When a two-dimensional (2D) nanosheet of AsPTe<sub>3</sub> (C2/m) (2 layers) is calculated with r2SCAN, the electron affinity is 4.1 eV.
In experiments on bulk TiO2 (rutile, P42/mnm), the smallest direct gap is 3.2 eV. We ran WC on the (100) surface plane of rutile (TiO<sub>2</sub>) (9.3 Å film) and found that its theoretical smallest direct gap is 2.293 eV.
We ran PBE+D3(BJ) on a two-dimensional (2D) nanosheet of MoTaSe<sub>2</sub>S<sub>2</sub> (Cm) (2 layers) and found that its density of states within about 0.2 eV of the Fermi level is 0.527 states/eV per atom.
When a Sb-on-Si substitution in Mg<sub>3</sub>Ca<sub>2</sub>Si (R-3m) (1 in 4) is calculated with PBE, the lattice constant a is 5.946 Å, the lattice constant c is 14.96 Å, the mean distance from the doped site to its 6 nearest neighbours is 3.149 Å and the change in volume per atom is 2.148 %.